DFT results

Crystal	Functional	Si-C internuclear distance to the outgoing ligand in the undissociated reactant [Å]	Cumulative Wiberg-Mayer bond order of the leaving ligand to the remaining fragment	Relaxed stretching force constant of the bond being broken [N/m]	sum of Bader atomic charges over the leaving ligand in the reactant [e]	Electronic dissociation energy to unrelaxed fragments [kJ mol⁻¹]
the gas-phase reaction SiMe3(NEtMe) → SiMe2(NEtMe) + Me	PBE0-D3(BJ)	1.878	0.84	275	-0.72	416
gas-phase reaction SiHEt3 → SiHEt2 + Et	PBE0-D3(BJ)	1.882	0.89	274	-0.70	400